Calculated properties

When the reaction CHC(O)O* + O* → CC(O)O* + OH* on Ir(100) is calculated with harmonic transition-state theory on RPBE//rev-vdW-DF2, the log₁₀(k1/s⁻¹), forward step, per site with θ = 1 for each adsorbed reactant, T = 200 °C is 5.5, the log₁₀(k1/s⁻¹), forward step, per site with θ = 1 for each adsorbed reactant, T = 300 °C is 6.8, the log₁₀(k1/s⁻¹), forward step, per site with θ = 1 for each adsorbed reactant, T = 400 °C is 7.7 and the log10 of the reverse rate coefficient in s⁻¹ per surface site at 300 °C, for unit coverages of the reacting species is 6.8. When the reaction chd* → cyclo[CH2CHCHCHCHCH]* + H* on Ru(0001) precovered with 4.9 C2H5 per nm² (1.02 nm² cell, chd: 1,3-cyclohexadiene) is calculated with harmonic transition-state theory on r2SCAN+rVV10//rev-vdW-DF2 (remark: the same calculation in rev-vdW-DF2 missed its lab check on clean surfaces' barriers; the layer has a lower arrangement that the search missed; the layer rearranges into a higher form than its reference, and a lower one may exist; the search may have missed a lower arrangement of the layer; may be too fast, as any rise to the separated fragments isn't counted), the log10 of the forward rate constant in s⁻¹ at 200 °C is 12.0, the log10 of the forward rate constant in s⁻¹ at 300 °C is 12.3 and the log10 of the forward rate constant in s⁻¹ at 400 °C is 12.4. We ran harmonic transition-state theory on rev-vdW-DF2 on Al(CH3)Cl2* → Al(CH3)Cl* + Cl* on the Al-terminated Ni2Al3(10-11) surface (remark: this method missed its lab check on barriers) and found that its log10 of the forward rate constant in s⁻¹ at 200 °C is 9.1, its log10 of the forward rate constant in s⁻¹ at 300 °C is 9.8, its log10 of the forward rate constant in s⁻¹ at 400 °C is 10.3, its log10 of the reverse rate coefficient in s⁻¹ per surface site at 300 °C, for unit coverages of the reacting species is 11.0 and its log10 of the reaction probability per incident gas molecule at 300 °C is 0.0. We ran harmonic transition-state theory on RPBE//rev-vdW-DF2 on the reaction MoI4* → MoI3* + I* on Mo(110) precovered with 23.2 B per nm² (1.12 nm² cell) (remark: the saddle is mainly another motion than the bond's breaking; may be too fast, as any rise to the separated fragments isn't counted) and found that its log10 of the forward rate constant in s⁻¹ at 200 °C is 11.3, its log10 of the forward rate constant in s⁻¹ at 300 °C is 11.4, its log10 of the forward rate constant in s⁻¹ at 400 °C is 11.5 and its log10 of the reaction probability per incident gas molecule at 300 °C is 0.0. When RhCl(PF3)2* + B* → Rh(PF3)2* + BCl* on Rh(111) predosed to 23.5 B per nm² (periodic surface cell of 1.57 square nanometres) is calculated with harmonic transition-state theory on r2SCAN+rVV10//rev-vdW-DF2 (remark: the same calculation in rev-vdW-DF2 missed its lab check on clean surfaces' barriers; the surface itself rearranges; a bond is so stretched that an adsorbate may be little more than its pieces; the layer rearranges into a higher form than its reference, and a lower one may exist; it may split as it lands; the layer has a lower arrangement that the search missed; the barrier may be far too high, as the path may not begin at the reactant's lowest pose; the search may have missed a lower arrangement of the layer; the slab's lower magnetic state isn't used; may be too fast, as any rise to the separated fragments isn't counted), the log₁₀(k1/s⁻¹), forward step, per site with θ = 1 for each adsorbed reactant, T = 200 °C is -0.7, the log₁₀(k1/s⁻¹), forward step, per site with θ = 1 for each adsorbed reactant, T = 300 °C is 1.6 and the log₁₀(k1/s⁻¹), forward step, per site with θ = 1 for each adsorbed reactant, T = 400 °C is 3.3. We ran harmonic transition-state theory on optB88-vdW//rev-vdW-DF2 on H2* + Cl* → HCl* + H* on an Al-terminated NiAl(100) slab (remark: the same calculation in rev-vdW-DF2 missed its lab check on barriers; only an estimate, as no saddle converged; a reactant or product has no intact minimum) and found that its log₁₀(k1/s⁻¹), forward step, per site with θ = 1 for each adsorbed reactant, T = 200 °C is -6.3, its log₁₀(k1/s⁻¹), forward step, per site with θ = 1 for each adsorbed reactant, T = 300 °C is -3.5 and its log₁₀(k1/s⁻¹), forward step, per site with θ = 1 for each adsorbed reactant, T = 400 °C is -1.5. When the reaction MoF5* + SiI3* → MoF4* + SiFI3* on Si-terminated hexagonal MoSi2(10-11) is calculated with harmonic transition-state theory on RPBE//rev-vdW-DF2 (remark: the surface itself rearranges; an adsorbate has partly split; the path's real top is probably higher; only an estimate, as no saddle converged), the log₁₀(k1/s⁻¹), forward step, per site with θ = 1 for each adsorbed reactant, T = 200 °C is -0.5, the log₁₀(k1/s⁻¹), forward step, per site with θ = 1 for each adsorbed reactant, T = 300 °C is 2.0 and the log₁₀(k1/s⁻¹), forward step, per site with θ = 1 for each adsorbed reactant, T = 400 °C is 3.8. When SiHI2(ads) → SiHI(ads) + I(ads) on C54-TiSi2(131) (Si/Ti termination, a < b < c) is calculated with harmonic transition-state theory on r2SCAN+rVV10//rev-vdW-DF2 (remark: the same calculation in rev-vdW-DF2 missed its lab check on barriers), the log10 of the forward rate constant in s⁻¹ at 200 °C is 12.0, the log10 of the forward rate constant in s⁻¹ at 300 °C is 12.1, the log10 of the forward rate constant in s⁻¹ at 400 °C is 12.2 and the log10 of the reverse rate coefficient in s⁻¹ per surface site at 300 °C, for unit coverages of the reacting species is 3.8.